Simulation summary

HSE06 ΔSCF on r2SCAN+rVV10 geometries run on hydroxyl-covered monoclinic HfO2(-111) with OH densities of 2.3 nm⁻² (terminal) and 2.3 nm⁻² (bridging), surface Hf atom (bonded to 6 O, and to O of the adsorbate; 1.9 Å below the adsorbate-free surface's top heavy atom; one of 2 alike) beside intact adsorbed 2,2,6,6-tetramethyl-3,5-heptanedione (enol), coverage 0.57 per nm² (remark: its lab check passed, but had no case like this; its calibration, in a metal, may not carry over; at best metastable, as a reacted form is lower; less sure for a transition metal in a compound) finished: E_B(Hf 4f7/2) (adsorbate-free surface E_vac = 0, calibrated to one experimental line) = 21.47 eV